compound & symmetry & method & unit-cell parameter a [Å] & c-axis length [Å] & density [g cm⁻³] & average nearest-neighbor distance [Å] & d$_{min}$(Se–first shell) [Å] & longest Se bond length in the first coordination shell [Å] & experimental value \\
\hline
1T-HfSe2 & P-3m1 & HSE06+D3 & 3.736 & 6.332 & 7.300 & 2.660 & 2.660 & 2.660 & a = 3.745, c = 6.16 Å (hexagonal), density 7.46 g/cm³ \\